Simulation summary

Formula & Symmetry & Functional & Result \\
\hline
Ba7Ca2Mn3Cr2O20 & C2/m & r2SCAN+U & C11 161 GPa; C12 61.6 GPa; C13 53.1 GPa; C22 160 GPa; C23 53.8 GPa; C33 204 GPa \\
Fe-Ir compound Fe2Ir & C2/m & r2SCAN & C11 301 GPa; C12 162 GPa; C13 154 GPa; C22 283 GPa; C23 191 GPa; C33 316 GPa \\
Pt-Zn compound Pt5Zn & C2/m & r2SCAN & C46 13.4 GPa \\
iridium palladium germanide (IrPdGe2) & Pmn21 & r2SCAN & C11 239 GPa; C12 126 GPa; C13 124 GPa; C22 316 GPa; C23 123 GPa; C33 240 GPa \\